Calculated properties

## rhombohedral Ge2Si2C (R3m), (0001)-plane biaxial strain: -1%
PBE+D3(BJ) results
calculated bandgap energy: 0.0 eV

## Cs2CuBiBr6 (P4/mmm)
revPBE results
calculated bandgap energy: 0.0 eV

## monoclinic In2GaSb3 (Cc), under biaxial strain of +1% in the (010) plane, other dimensions fixed
PBE results
calculated bandgap energy: 0.0 eV

## rhombohedral Co3NiCu (R3m), uniaxial [0001] strain of -0.8%
PBEsol results
calculated bandgap energy: 0.0 eV

## rhombohedral GaVGe2 (R3m)
PBEsol results
calculated bandgap energy: 0.0 eV

## GaAl3P2As2 (Pm), +0.8% uniaxial strain along [001]
GW (G₀W₀@PBE) results
calculated bandgap energy: 2.0 eV

## MoPtSe2Te2, atomically thin sheet
HSE06 results
calculated bandgap energy: 0.0 eV

## orthorhombic GaAl3As3Sb (Ima2)
PBE results
calculated bandgap energy: 0.6 eV

## orthorhombic PdIrSi (Amm2)
revPBE results
calculated bandgap energy: 0.0 eV

## trigonal Ga2AlSb3 (P3m1)
HSE06@PBE results
calculated bandgap energy: 0.9 eV

## cubic Al3InP4 (P-43m), (001)-plane biaxial strain: +0.5%
WC results
calculated bandgap energy: 1.6 eV

## TaVCSi (R3m), +2.25% biaxial strain in the (0001) plane
MS2 results
calculated bandgap energy: 0.0 eV